Calculated properties

[DFT (PBEsol)] cubic CoCu2(110) surface (space group Fm-3m, No. 225), 3.9 Å thin film (remark: doubtful: it includes the strain energy of another functional's geometry): surface energy = 1.78 J/m²
[DFT (PBEsol)] rhombohedral PbSnSeTe(11-20) surface (space group R3m, No. 160), 4.4 Å thin film: electron affinity = 3.62 eV
[PBE0@PBE] MgCdZn2Te4 (space group Cm), (010) surface, 4.4 Å film: calculated smallest direct gap = 3.836 eV
[PBE+D3(BJ)] trigonal selenium (space group P3_121, No. 152): lattice constant a = 4.059 Å, lattice constant c = 5.136 Å, density = 5.367 g/cm³, mean distance to the nearest neighbour = 2.445 Å, mean distance from Se to its 2 nearest neighbours = 2.445 Å [measured: a = 4.364 Å (300 K), density = 4.79 g/cm³ (α, blue, hexagonal, 293 K)]
[MACE-MPA-0 (machine-learned potential)] hexagonal Zr3MoN4 (space group P-6m2, No. 187): energy of formation = -1.29 eV per atom
[DFT (PBE)] trigonal Ti4Al2CN(10-10) surface (space group P-3m1, No. 164), 7.8 Å thin film (remark: doubtful: it includes the strain energy of another functional's geometry): surface energy = 2.54 J/m²
[DFT-LDA] monoclinic Os2P2NCl(010) surface (space group Pc, No. 7), 16.8 Å thin film: mean distance to the nearest neighbour = 2.062 Å, distance between the film's outermost nuclei = 17.46 Å, shortest distance between two atoms = 1.700 Å
[DFT (PBE)] rhombohedral YSc3AlN5 (space group R3m, No. 160), V_N (q = 0) (site 3 of 5), 30-atom cell, μi = μi(pure element): defect formation energy = 2.61 eV
[HSE06@PBE] diamond cubic Si (space group Fd-3m), (001) surface, 14.9 Å film, hydrogen-capped: electron affinity = 3.64 eV
[DFT-LDA] wurtzite indium antimonide(11-20) surface, 9.2 Å thin film: ionization potential = 4.86 eV [measured: InSb (F-43m): ionisation energy = 4.8 eV (photoemission threshold)]
[PBE+D3] monoclinic BiSb3STe3Se2 (space group Cm, No. 8) (remark: doubtful: it includes the strain energy of another functional's geometry): energy of formation = -0.14 eV per atom
[AM05] Sn2PbSiGe4 (space group Pm) (remark: doubtful: it includes the strain energy of another functional's geometry): energy of formation = 0.16 eV per atom